Task: estimate the r2SCAN result for lead tantalum fluoride (PbTaF7) in P21/m, no. 11.
Answer: E_above_hull 0.0 meV/atom, cohesion energy 5.13 eV per atom, density 7.12 g/cm3 and formation energy per atom including spin-orbit coupling -3.199 eV per atom